DFT results

We ran DFT-PBEsol on inverse spinel Mg₂TiO₄ (Imma, orthorhombic) (+3% biaxial strain in (010), no Poisson relaxation) and found that its E_strained − E_unstrained is 19.32 meV/atom and its average in-plane stress (tensile positive) is 9.384 GPa.

When CoB (Pnma, orthorhombic) (+1.5% [100]/[010] shear strain) is calculated with DFT-r2SCAN, the E_strained − E_unstrained is 0.931 meV/atom and the tangential stress is 2.647 GPa.